## Pnma SrRuO3(010) on I41/a SrZnF4(001)
r2SCAN+rVV10 with HSE06 band edges results
remark: this method failed a lab check: a barrier's change between two metals on one substrate
n-type barrier height: 2.44 eV
p-type barrier height: 5.22 eV

## hexagonal C(0001) on monoclinic In2Ge2O7(010)
r2SCAN+rVV10 with HSE06 band edges results
remark: this method failed a lab check: a barrier's change between two metals on one substrate
n-type barrier height: 0.790 eV
p-type barrier height: 3.09 eV

## tetragonal MoSi2(001) on tetragonal BaHfN2(001)
r2SCAN+rVV10 with HSE06 band edges results
remark: this method failed a lab check: a barrier's change between two metals on one substrate
n-type barrier height: 1.79 eV
p-type barrier height: 0.351 eV

## orthorhombic V6Si5(011) on tetragonal MgF2(110)
r2SCAN+rVV10 with HSE06 band edges results
remark: this method failed a lab check: a barrier's change between two metals on one substrate
n-type barrier height: 2.00 eV
p-type barrier height: 7.63 eV